DFT results

Within r2SCAN+U, CaNiVO(PO4)2 [Pnma] is found to have a net moment of 0.0 μB/atom.

Rh3Sb [I4/mmm] was studied in DFT (r2SCAN), where its net moment equals 0.4 μB/atom.

the strontium protactinium plutonium nitride Sr$_{3}$PaPu$_{2}$N$_{6}$ [C2/m, monoclinic] was studied in DFT (r2SCAN), where its net moment equals 0.8 μB/atom.

Within r2SCAN+rVV10, La4P2Te [R-3m] is found to have a net moment of 0.3 μB/atom.

the Ni-Pt-Cu compound Ni$_{2}$Pt$_{4}$Cu$_{5}$ [P2/m, monoclinic] was studied in DFT (r2SCAN), where its net moment equals 0.0 μB/atom.

Within r2SCAN+rVV10, the rubidium nickel tin sulfide RbNiSnS$_{3}$ [P2$_{1}$/m, monoclinic] is found to have a net moment of 0.0 μB/atom.

Within r2SCAN+rVV10, C$_{40}$H$_{28}$N$_{2}$NiO$_{6}$ [P$\bar{1}$, triclinic] is found to have a net moment of 0.0 μB/atom.

ZrTi2Al3 [Cmmm] was studied in DFT (r2SCAN), where its net moment equals 0.0 μB/atom.

the Y-Zr-Fe compound YZr$_{3}$Fe$_{8}$ [R3m, rhombohedral] was studied in DFT (r2SCAN), where its net moment equals 1.2 μB/atom.

Within DFT (r2SCAN), the nickel cobalt selenide Ni$_{3}$Co$_{3}$Se$_{8}$ [R$\bar{3}$m, rhombohedral] is found to have a net moment of 0.0 μB/atom.

Co₃AuN [#221] was studied in DFT (r2SCAN), where its net moment equals 1.0 μB/atom.

CeGd2TaO7 [Cmcm] was studied in r2SCAN+U, where its net moment equals 0.0 μB/atom.

the Hf-Mn-In compound Hf$_{4}$MnIn$_{3}$ [P4/mmm, tetragonal] was studied in DFT (r2SCAN), where its net moment equals 0.3 μB/atom.

Within DFT (r2SCAN), Ti3IrPtIn3 [P-6] is found to have a net moment of 0.0 μB/atom.

Within DFT (r2SCAN), the sodium strontium rhodium oxide NaSr$_{3}$RhO$_{6}$ [R$\bar{3}$c, rhombohedral] is found to have a net moment of 0.2 μB/atom.

Within DFT (r2SCAN), the strontium indium silicide Sr$_{5}$InSi$_{2}$ [I4/mcm, tetragonal] is found to have a net moment of 0.0 μB/atom.

Within r2SCAN+rVV10, K$_{2}$USb$_{2}$Se$_{6}$ [C2/m, monoclinic] is found to have a net moment of 0.0 μB/atom.

BaFe(PO$_{4}$)(OH) [P2$_{1}$2$_{1}$2$_{1}$, orthorhombic] was studied in r2SCAN+U, where its net moment equals 0.0 μB/atom.

the Fe-Ni-Pt compound Fe$_{5}$NiPt$_{2}$ [Pbam, orthorhombic] was studied in DFT (r2SCAN), where its net moment equals 2.0 μB/atom.

the lanthanum copper fluoride LaCuF$_{6}$ [R$\bar{3}$, rhombohedral] was studied in DFT (r2SCAN), where its net moment equals 0.0 μB/atom.

RbPuGeTe$_{3}$ [P2$_{1}$/m, monoclinic] was studied in r2SCAN+rVV10, where its net moment equals 0.8 μB/atom.

Y$_{6}$Se$_{2}$S$_{3}$ [R$\bar{3}$m, rhombohedral] was studied in DFT (r2SCAN), where its net moment equals 0.1 μB/atom.

CaEuRh2In4 [Amm2] was studied in DFT (r2SCAN), where its net moment equals 0.0 μB/atom.

Within DFT (r2SCAN), NiPt2Au [P4mm] is found to have a net moment of 0.4 μB/atom.